First-principles data

1. Zr2N2Te (space group P63/mmc): HSE06 hybrid DFT (remark: doubtful: it includes the strain energy of another functional's geometry) heat of formation -1.6 eV/atom
2. rhombohedral PbSrF6 (space group R-3, #148): DFT (PBEsol) (remark: without LO-TO splitting) highest-frequency Γ mode without LO–TO splitting 508 cm-1
3. monoclinic BiAgNa2S4 (space group P2, #3): DFT (PBEsol) average DOS within approximately ±0.4 eV of the Fermi level 0.380 states/eV per atom, relative energy E_rel (reference: I-4 ordering) -93.19 meV atom⁻¹
4. monoclinic NiPt3Fe4 (space group C2/m, #12): r2SCAN meta-GGA computed bandgap 0.0 eV
5. In2GaSb3 (space group C2/c): PET-MAD-S 1.6 (machine-learned potential) (remark: doubtful) relative energy E_rel (reference: Immm ordering) -0.696 meV atom⁻¹
6. orthorhombic CrLaO3 (space group Imma, #74): DFT (PBEsol) transverse wave speed c_T in a polycrystalline solid 2.737 km s⁻¹, Debye temperature (elastic) 409.0 K
7. monoclinic Ti5VC6 (space group C2/m, #12), +1.5% (100) biaxial strain: r2SCAN meta-GGA volume per atom 10 Å^3/atom
8. cubic Ga2Fe6N (space group Fm-3m, #225): MACE-MPA-0 (machine-learned potential) (remark: doubtful: the cell is unstable against strain in DFT) bulk modulus 182 GPa
9. tetragonal Ti8Ge (space group I4/mmm, #139), cell parameters taken from Ti8Sn: r2SCAN meta-GGA mean NN distance 2.888 Å, Ge-site bond length averaged over the 12 nearest neighbours 2.913 Å
10. trigonal Pb4Ni3Pt2 (space group P3m1, #156), at 9 GPa: r2SCAN meta-GGA a-axis lattice constant 4.223 Å, c 10.36 Å, density 14.48 g/cm^3, mean NN distance 2.585 Å, minimum first-shell distance around Ni 2.449 Å, longest Ni bond length in the first coordination shell 2.788 Å
11. monoclinic HfIn2Br2I4 (space group C2/m, #12), -1.5% (100) biaxial strain: MACE-MPA-0 (machine-learned potential) E(ε) − E(0) 1.103 meV atom⁻¹, average in-plane stress (tensile positive) -0.288 GPa
12. monoclinic Pb8S5SeTe2 (space group P2/m, #10), +1.5% [001] uniaxial strain: HSE06 hybrid DFT longest S bond length in the first coordination shell 3.075 Å, mean ε_trans -0.461 %
13. In3GaSe3S (space group R3m): rev-vdW-DF2 (remark: doubtful: the gap is so narrow that the bands may be inverted) m_e* 0.06 m_e
14. tetragonal Ti5AgCo4 (space group P4/mmm, #123): r2SCAN meta-GGA (remark: doubtful) elastic tensor component C44 76.95 GPa, polycrystalline Poisson's ratio ν (Hill average) 0.290, polycrystalline longitudinal sound velocity 5.917 km s⁻¹, transverse wave speed c_T in a polycrystalline solid 3.215 km s⁻¹, Debye temperature (elastic) 441.8 K
15. cubic InAg7 (space group Fm-3m, #225): HSE06 hybrid DFT average DOS within approximately ±0.2 eV of the Fermi level 0.162 states/eV per atom
16. TaVIr10 (space group Imm2): PET-OMat-S (machine-learned potential) (remark: without LO-TO splitting) highest-frequency Γ mode without LO–TO splitting 235 cm-1
17. monoclinic C6Br6 (space group P2_1/c, #14), under biaxial strain of +1.5% in the (100) plane, other dimensions fixed: r2SCAN+D3(BJ) m_e* 0.62 m_e
18. K2AcBiSe4 (space group P2/m): HSE06 hybrid DFT volume per atom 33 Å^3/atom
19. monoclinic Sc6GeTe3Se2 (space group C2/m, #12): DFT (PBEsol) average DOS within approximately ±0.4 eV of the Fermi level 0.505 states/eV per atom, VRH shear modulus G 45.69 GPa, Hill-averaged Young's modulus 114.4 GPa, polycrystalline Poisson's ratio ν (Hill average) 0.252, polycrystalline longitudinal sound velocity 4.996 km s⁻¹, transverse wave speed c_T in a polycrystalline solid 2.876 km s⁻¹
20. orthorhombic Cu5AuAg2 (space group Immm, #71): EAM (force field) bulk modulus 118 GPa
21. LiNbO3-type TiMgO3 (space group R3c, #161), +2.25% [1-100] uniaxial strain, lateral dimensions fixed: HSE06 hybrid DFT mean NN distance 1.887 Å, minimum first-shell distance around Mg 2.056 Å, longest Mg bond length in the first coordination shell 2.164 Å
22. tetragonal AlMn (space group P4/mmm, #123), +3% [110] uniaxial strain: OFR2 (remark: doubtful: the cell isn't fully relaxed) volume per atom 13 Å^3/atom
23. monoclinic C2H4N4 (space group P2_1/c, #14), at 0.5 GPa: r2SCAN+D3(BJ) longest H bond length in the first coordination shell 1.040 Å, dilatation ΔV/V -2.869 %
24. tetragonal Pd6CoFe (space group P4/mmm, #123): MS-PBEl net magnetization 0.9 Bohr magnetons per atom
25. ZnInGaSnN4 (space group Amm2), Cm order with 50% unlike pairs: OFR2 computed bandgap 0.0 eV
26. triclinic SnCd2GeAs2Sb2 (space group P1, #1): AM05 computed bandgap 0.0 eV
27. orthorhombic C14H8Se2 (space group Pbca, #61), at 2 GPa: r2SCAN+D3(BJ) m_e* 1.73 m_e
28. V3ZnN2 (space group P63/mmc): PET-MAD-S 1.6 (machine-learned potential) volume per atom 11 Å^3/atom
29. tetragonal NiAu6V (space group P4/mmm, #123): AM05 (remark: doubtful: it includes the strain energy of another functional's geometry) heat of formation 0.1 eV/atom
30. tetragonal Hf2N (space group P4_2/mnm, #136): WC volume per atom 15 Å^3/atom
31. hexagonal Zr4AgC2Bi (space group P-6m2, #187): SOGGA average DOS within approximately ±0.2 eV of the Fermi level 0.621 states/eV per atom
32. Mn3Sn2Se2 (space group R-3m): SevenNet-l3i5 (machine-learned potential) (remark: without LO-TO splitting) highest-frequency Γ mode without LO–TO splitting 420 cm-1